Crystal & Symmetry & Case & Theory & Remark & Result \\
\hline
amorphous InGaZnO$_{4}$ with a low mass density of 5.53 g cm⁻³ & - & Ga atom (bonded to 4 O; 4.00 Å from the defect) at interstitial H (charge -1; as H on metal; nearest metals Zn at 1.6 Å, In at 2.0 Å, Zn at 3.2 Å, Zn at 3.3 Å and In at 3.7 Å) & LAK on r²SCAN geometries & such values missed their lab check; a learned potential made the glass; usually not the lowest form at this charge & ⁷¹Ga QCC (C_Q) -16.4 MHz \\
α-cristobalite SiO$_{2}$(101) slab terminated by 4.9 single Si–OH groups per nm² of surface & - & etch step (*CH2)(*O)2SiF + HF(g) + NH3(g) → (*CH2)(*O)SiF2 + *OH + NH3(g) (HF breaking the Si-O back bond, with NH3 as the proton's relay; CH2 in place of one of the site's O neighbours), in-plane cell area of 1.63 nm² & rev-vdW-DF2//r²SCAN+rVV10 & not checked against measurements; a lower adsorbed state, with the proton already passed, may exist & energy change on co-adsorbing the two unreacted molecules (negative means bound) -1.50 eV \\
Σ3 (112)[1$\bar{1}$0] symmetric tilt grain boundary of CsCl-structured NiAl with substitutional Co on Ni sites & - & solute coverage 4.98 atoms/nm² & PBEsol + Landauer transport & the same calculation in r2SCAN missed its lab check on pure metals' clean boundaries; the solute hardly binds there; the solute's site lies off the boundary plane; what a magnetic solute adds depends strongly on the functional; the functionals differ on the solute's moment; may not be converged; its magnetic state is unsure & spin-up specific resistance 0.931 fΩ m²; RA_↓ 0.931 fΩ m² \\
Ta & Im-3m & randomly placed interstitial N atoms, 6.0 per 100 lattice sites & DFT-PBEsol & - & smallest nearest-neighbour separation between nitrogen atoms 2.93 Å; minimum N–Ta nearest-neighbor distance 1.93 Å; smallest nearest-neighbour separation between tantalum atoms 2.59 Å \\
AlAs & F$\bar{4}$3m & slip by 1/2[1-10] on (111), on the shuffle plane, electron density n$_{e}$ = 10×10²⁰ /cm³ (free carriers) & PBEsol on r²SCAN geometries & not checked against measurements & unstable SFE with both in-plane and out-of-plane relaxation 755 mJ/m² \\
a-AlN & - & reaction Al-N + NH3 → Al-NH2 + H-N of one molecule with one Al-N bond, at one 1.86 Å bond picked for a low product, with the attacked Al bonded to 4 N, and the leaving N to 4 Al at angles of 94°, 101° and 139° to the bond & r²SCAN+rVV10 & this method missed its lab check on reaction energies; a learned potential made the glass; other bonds change too; the search is unsure in glasses with a metal; the attacked bond doesn't fully break; includes a lasting rearrangement of the glass & Gibbs free energy of reaction at 25 °C with each gas at 1 bar -0.13 eV; Gibbs free energy of reaction at 400 °C with each gas at 1 bar 0.56 eV; Gibbs free energy of reaction at 900 °C with each gas at 1 bar 1.43 eV \\
amorphous In-Ga-Zn-O (In:Ga:Zn = 1:3:6) & - & O atom (bonded to 1 In, 1 Ga and 2 Zn; 3.11 Å from the defect) at an O vacancy (charge 0; the missing O was bonded to 2 Ga and 1 Zn; nearest metals Ga at 1.3 Å, Ga at 1.3 Å, Zn at 3.0 Å, Zn at 3.0 Å and Zn at 3.5 Å) & DFT-r2SCAN & not checked against measurements; a learned potential made the glass; includes a lasting rearrangement of the glass; with the core hole its sign may differ & initial-state O 1s core-level binding energy shift relative to the O average in the defect-free film 0.10 eV; initial-state oxygen 1s core-electron binding energy minus that of the same atom without the defect -0.19 eV \\
gas-phase reaction MoCl5 + SiH(OSiH3)3 → MoHCl4 + SiCl(OSiH3)3 & - & second reactant: a molecular model of a hydride; surface modeled: silica & transition-state theory with Eckart tunneling on r²SCAN-D4//ωB97X-D3(BJ) & not checked against measurements & log10 k at 100 °C (high-pressure limit, k in cm³ molecule⁻¹ s⁻¹) -21.6; log10 k at 200 °C (high-pressure limit, k in cm³ molecule⁻¹ s⁻¹) -20.5; log10 k at 300 °C (high-pressure limit, k in cm³ molecule⁻¹ s⁻¹) -19.7; log10 k at 400 °C (high-pressure limit, k in cm³ molecule⁻¹ s⁻¹) -19.1 \\
reaction Mo(HN(CH3)2)(N(CH3)2)3(NH)* → Mo(N(CH3)2)3(NH)* + HN(CH3)2* on Mo/N-terminated β-Mo2N(001) & - & - & harmonic transition-state theory on optB88-vdW//rev-vdW-DF2 & the same calculation in rev-vdW-DF2 missed its lab check on barriers; the barrier may be too low, as DFT didn't follow the whole path; a much lower path may exist; the saddle is mainly another motion than the bond's breaking & decadic logarithm of the forward rate coefficient in s⁻¹ at 200 °C -2.5; decadic logarithm of the forward rate coefficient in s⁻¹ at 300 °C 0.7; decadic logarithm of the forward rate coefficient in s⁻¹ at 400 °C 3.0; log₁₀(k_−1/s⁻¹), reverse step, per site with θ = 1 for each reacting adsorbate, T = 300 °C -10.5 \\
formation of [Si(OH)$_{3}$(OBH$_{3}$)]⁻ and H$_{2}$O from [Si(OH)$_{3}$(BH$_{3}$)]⁻ and H$_{2}$O$_{2}$ in aqueous solution & - & undissociated solutes at 1 mol L⁻¹ in pure water, no explicit solvent molecules & r²SCAN-D4/SMD//B3LYP-D4 & checked against only a few measurements & change in Gibbs energy on reaction at 25 °C -479.8 kJ mol⁻¹ \\
atomic F adsorbed on bare rutile TiO$_{2}$(110) & - & coverage of 0.87 nm⁻² & r²SCAN+rVV10 & a self-trapped state could be lower; the gap nearly closes, so it's sensitive to the cell and method & adsorbate net charge from Bader analysis -0.59 e; VL shift upon adsorption 0.56 eV; adsorbate magnetic moment, Hirshfeld spin analysis, magnitude 0.00 Bohr magnetons \\
MgO & Fm-3m & Zr on Mg's site, charge +2, no free-carrier scattering & HSE06 (partly with r²SCAN force constants) + T-matrix and Boltzmann transport & the same calculation in r2SCAN missed its lab check on dopants that give free carriers; the defect's scattering is probably a little low & defect density threshold for 10% suppression of κ$_{ph}$ at T = 300 K 2.4e+19 cm⁻³; defect density threshold for 50% suppression of κ$_{ph}$ at T = 300 K 3.9e+20 cm⁻³ \\